Formula & Symmetry & Case & Functional & Remark & Result \\
\hline
hydroxylated α-cristobalite SiO₂(101) with 4.9 single silanols per nm² & - & reaction W(CO)6 → W(CO)5* + CO (neutral ligand's displacement), 1.63 nm² cell & r2SCAN+rVV10 & not checked against measurements & energy of adsorption before reaction, with negative values for bound states -0.56 eV; energy of the separated products relative to the separated reactants 0.63 eV; reaction energy excluding product desorption (separated reactants to adsorbed products) 0.27 eV; desorption energy of the gaseous product 0.36 eV \\
indium gallium zinc oxide & P2/m & Pt substitutional on Ga (Pt_Ga), with its cations ordered, in its lowest form at each charge & DD-r2SCAN & the supercell may bias an open shell's anisotropy; not checked against measurements & lowest eigenvalue of the elastic dipole tensor in charge state 0 (positive for lattice expansion) 3.2 eV; intermediate eigenvalue of the elastic dipole tensor in charge state 0 (positive for lattice expansion) 5.9 eV; elastic dipole tensor, max. principal value (q = 0, > 0 for expansion) 14.0 eV \\
NH2NH adsorbed on Ru(0001) precovered with 5.9 NH per nm² & - & 1.02 nm² cell & rev-vdW-DF2 & - & net Bader charge of the adsorbate -0.31 e; adsorption-induced work function shift Δφ -0.59 eV; maximum harmonic vibrational wavenumber of the adsorbate 3356 1/cm \\
fluorinated monoclinic HfO₂(-111) surface at a F coverage of 18.3 nm⁻² & - & reaction Hf(acnac)* + 3 F* → Hf vacancy + HfF3(acnac)(g) (acnac = 4-iminopent-2-en-2-olate) at a top Hf atom (originally bonded to already come out onto the surface, 6.3 Å from its site, and has 6 F), in a rebuilt form of the surface, 1.31 nm² cell & RPBE//r2SCAN+rVV10 & not checked against measurements; the surface has many rebuilt forms, and lower ones may exist; the surface is metastable, as it has a lower form & E_des of the etch product 0.22 eV \\